Calculated properties

compound & symmetry & case & method & calculated band gap E$_g$ [eV] & measured \\
\hline
AlSbO$_4$ & #152 & lattice fixed to that of AlAsO$_4$ & HSE06@PBE & 4.4 & - \\
Mg2CdZn5Se8 & R3m & - & MS2 & 1.4 & - \\
LuYTa2O8 & C2 & on the lattice of LaYTa2O8 & PBEsol & 4.0 & - \\
chalcopyrite ZnGeAs$_2$ & #122 & - & PBEsol & 0.1 & band gap 1.15 eV \\
ordered AlP$_{0.5}$As$_{0.5}$ & #160 & biaxially strained by +1.5% in the (11$\bar{2}$0) plane & HSE06@PBE & 1.9 & - \\
MnV$_3$NbTa & #160 & biaxially strained by +2% in the (0001) plane & PBEsol & 0.0 & - \\
α-GaLiO$_2$ & - & -1.5% axial strain in the [0001] direction & PBE0@PBE & 6.5 & unstrained GaLiO2 (orthorhombic, Pna21): band gap 5.6 eV \\
Y$_2$GeSiO$_7$ & #8 & - & GW (G₀W₀@PBE) & 6.5 & - \\
PdCo$_2$FeB$_4$ & #6 & - & PBEsol & 0.0 & - \\
Sn$_2$CuPd & #164 & - & PBEsol & 0.0 & - \\
SnMg$_2$Se$_3$ & #71 & lattice fixed to that of Mg$_2$SnS$_3$ & HSE06 & 0.7 & - \\
hexagonal La$_2$O$_3$ & - & -1% axial strain in the [0001] direction & PBE+D3(BJ) & 3.8 & unstrained La2O3 (P-3m1): band gap 5.5 eV \\
PtMoSe4 & P2/m & at 1 GPa & rev-vdW-DF2 & 0.0 & - \\
ZrSe$_2$ & - & sheet & HSEsol & 1.0 & - \\
Zr$_2$SrPbO$_6$ & #25 & - & PBE & 3.4 & - \\
Sc2V2GeSi & P4mm & - & WC & 0.0 & - \\
ReCdSr$_2$O$_6$ & #225 & - & r²SCAN & 0.0 & - \\
SnSrK$_2$Br$_6$ & #83 & at a pressure of 4 GPa & HSE06@PBE & 2.0 & - \\
Ni$_3$Hf$_4$P$_8$ & #115 & - & r²SCAN & 0.0 & - \\
MgNaAs & #129 & - & HSE06@PBE & 1.7 & - \\
orthorhombic tridymite (SiO$_2$) & #20 & - & HSE06@PBE & 7.3 & SiO2 (phase not stated): band gap 8.95 eV \\
TiSiC$_2$ & #160 & -1.6% axial strain in the [0001] direction & PBEsol & 1.3 & - \\
Sn9Si7 & Cm & - & HSE03 & 0.3 & - \\
ordered SnSe$_{0.5}$Te$_{0.5}$ & #8 & +0.75% axial strain in the [001] direction & AM05 & 0.0 & - \\